Calculated properties

formula, space group, system, theory, remark, result
Ag2AuPt, #160, -, DFT (PBEsol), -, volume 16.2 A^3/atom
CuGdOSe, #129, "+2.25% uniaxial strain along [100], other dimensions held", hybrid DFT (HSE06), -, lowest optical-branch frequency at the BZ center (negative for an imaginary mode) 45.82 cm-1
Al3RhIr2, #65, -2% biaxial strain in the (001) plane, hybrid DFT (HSE06), without LO-TO splitting, maximum zone-center phonon frequency (no LO-TO splitting) 381 cm-1
Cs4Ag2PAs, Amm2, -, DFT (PBEsol), doubtful, static ε_r 13.2
ZnCu2SiSe2Te2, #42, -, PBEsol+U, -, volume 23.3 A^3/atom
Pb2Sn2S3Se, #8, -, HLE17, -, computed energy band gap 0.60 eV
BiRb3F6, #146, -, DFT-LDA, -, volume 20.1 A^3/atom
Sn2CdPb2S5, #166, -, DFT (PBEsol), -, volume 23.7 A^3/atom
Ni8B3C, #89, -, DFT (r2SCAN), -, volume 8.5 A^3/atom
W2VC2, #71, -, SevenNet-l3i5 (machine-learned potential), -, heat of formation -0.12 eV per atom
Zn3HgSTe3, #156, -, GAM, without LO-TO splitting, maximum zone-center phonon frequency (no LO-TO splitting) 274 cm-1
HfZrV2Si2, I4mm, -, hybrid DFT (HSE06), -, computed energy band gap 0.00 eV